[BEEF-vdW] Mo12IrNiAl2 (space group Pmm2), neutral Al vacancy (site 1 of 2), 32-atom cell, from the pure elements (remark: doubtful: it includes the strain energy of another functional's geometry): formation energy = 3.70 eV
[mBEEF] In5AlP5Sb (space group P3m1, #156), neutral antisite In on the P sublattice (site 2 of 5), vs. pure elements, 48 atoms/cell (remark: doubtful: it includes the strain energy of another functional's geometry): formation energy = 2.81 eV
[PET-MAD-S 1.6 (machine-learned potential)] Ca2Cu3ZnGe4 (space group P-4m2, #115), neutral B in an interstitial position, vs. pure elements, 30 atoms/cell: formation energy = 2.65 eV
[LDA] CuAlTe2, neutral vacancy on the Al sublattice in a sheet, vs. pure elements, 36 atoms/cell (remark: doubtful: it includes the strain energy of another functional's geometry): formation energy = 2.05 eV
[HSE06+D3(BJ)] NbW2MoS8 (space group Imm2, #44), neutral antisite Mo on the W sublattice, vs. pure elements, 24 atoms/cell (remark: doubtful: it includes the strain energy of another functional's geometry): formation energy = -0.18 eV
[r²SCAN] SrMg11Ni (space group C2/m), neutral Mg vacancy (next to 12 Mg, 1 Ni and 1 Sr), 52-atom cell, from the pure elements: formation energy = 0.99 eV
[optB88-vdW] SrZn2GeSi (space group I4mm, #107), neutral vacancy on the Si sublattice, vs. pure elements, 25 atoms/cell (remark: doubtful: it includes the strain energy of another functional's geometry): formation energy = 0.81 eV
[BLYP+D3(BJ)] Sb2SeTe2 (space group P-1, #2), neutral Sb self-interstitial, vs. pure elements, 30 atoms/cell (remark: doubtful: it includes the strain energy of another functional's geometry): formation energy = 1.97 eV
[PET-MAD-S 1.6 (machine-learned potential)] Y3RhPd2In2Sn (space group Cm, #8), neutral antisite Y on the In sublattice, vs. pure elements, 27 atoms/cell: formation energy = 0.64 eV
[SevenNet-0 (machine-learned potential)] Sc2HfZr4Ti (space group P4/mmm), neutral Ti-on-Sc antisite (next to 4 Ti and 8 Zr), 32-atom cell, from the pure elements: formation energy = 0.19 eV
[GGA-PBEsol] Ba2AgZn3Sn4 (space group P-4m2, #115), neutral antisite Sn on the Zn sublattice (4-fold site), vs. pure elements, 30 atoms/cell: formation energy = 0.19 eV
[vdW-DF-cx] Ca2PdIn (space group P4/mmm, #123), neutral vacancy on the Ca sublattice, vs. pure elements, 32 atoms/cell (remark: doubtful: it includes the strain energy of another functional's geometry): formation energy = 1.64 eV
[GGA-PBEsol] TlSbO3 (space group R-3, #148), neutral vacancy on the Tl sublattice, vs. pure elements, 30 atoms/cell: formation energy = 2.61 eV
[r²SCAN] Ta2NbMoB4 (space group Amm2), neutral B vacancy (site 2 of 3), 24-atom cell, from the pure elements: formation energy = 1.93 eV
[r²SCAN] MnAu2Al (space group P4/mmm, #123), neutral vacancy on the Au sublattice, vs. pure elements, 32 atoms/cell (remark: not the ground state): formation energy = 0.84 eV
[SOGGA] Al6PAs3Sb2 (space group P3m1), neutral As vacancy (site 1 of 3), 48-atom cell, from the pure elements: formation energy = 2.98 eV
[r²SCAN] Fe6CoGe (space group R-3m), neutral B interstitial, 32-atom cell, from the pure elements: formation energy = 1.42 eV
[GGA-PBEsol] NaInP (space group C2/m, #12), neutral vacancy on the Na sublattice, vs. pure elements, 36 atoms/cell: formation energy = 1.38 eV
[HSE06] MgMnBi2S4Cl2 (space group C2/m, #12), neutral H in an interstitial position, vs. pure elements, 30 atoms/cell (remark: not the ground state): formation energy = 1.88 eV
[optB88-vdW] MgLaPd2Ga (space group I-4m2), neutral Ga-on-La antisite, 25-atom cell, from the pure elements (remark: doubtful: it includes the strain energy of another functional's geometry): formation energy = 2.05 eV
[HSE06] MgZr2Sn (space group I4/mmm), neutral Mg-on-Sn antisite, 36-atom cell, from the pure elements (remark: doubtful: it includes the strain energy of another functional's geometry): formation energy = 2.18 eV
[r²SCAN] Mn2Cl2BrI (space group Cm), neutral Br-on-I antisite, 24-atom cell, from the pure elements (remark: doubtful: it includes the strain energy of another functional's geometry): formation energy = -0.80 eV
[LDA] Nb5Ru (space group P4/mmm, #123), neutral vacancy on the Nb sublattice (site 1 of 3), 24-atom simulation cell, Nb-rich chemical potentials (remark: doubtful: it includes the strain energy of another functional's geometry): formation energy = 3.55 eV
[r²SCAN] cubic perovskite RbMnCl3, neutral vacancy on the Mn sublattice, vs. pure elements, 40 atoms/cell (remark: doubtful: it includes the strain energy of another functional's geometry): formation energy = 3.81 eV
[SevenNet-l3i5 (machine-learned potential)] Sn5Ge9Si2 (space group Cm, #8), neutral antisite Sn on the Ge sublattice (site 7 of 9), vs. pure elements, 48 atoms/cell: formation energy = 0.04 eV
[rev-vdW-DF2] La2Ir3PdAl4 (space group P-4m2, #115), neutral Al self-interstitial, vs. pure elements, 40 atoms/cell (remark: doubtful: it includes the strain energy of another functional's geometry): formation energy = 2.40 eV
[r²SCAN] Sr2PbO4-type Cd2SnO4, neutral Cd self-interstitial, vs. pure elements, 28 atoms/cell: formation energy = 4.44 eV
[rVV10] Mo3S5Se (space group P3m1), neutral S-on-Se antisite, 36-atom cell, from the pure elements: formation energy = -0.65 eV
[LDA] Cs4HF3 (space group Pm-3m, #221), neutral vacancy on the H sublattice, vs. pure elements, 32 atoms/cell (remark: doubtful: it includes the strain energy of another functional's geometry): formation energy = 0.77 eV
[mBEEF] InAl2N2P (space group Cm, #8), neutral vacancy on the N sublattice (site 3 of 4), vs. pure elements, 36 atoms/cell (remark: doubtful: it includes the strain energy of another functional's geometry): formation energy = 3.57 eV
[PET-OMat-S (machine-learned potential)] SrLa4Te5 (space group I4/mmm, #139), neutral Sr self-interstitial, vs. pure elements, 30 atoms/cell: formation energy = 4.08 eV
[r²SCAN] Sc2Zr3Zn2 (space group R3m, #160), neutral antisite Zr on the Sc sublattice (6-fold site), vs. pure elements, 28 atoms/cell: formation energy = 0.44 eV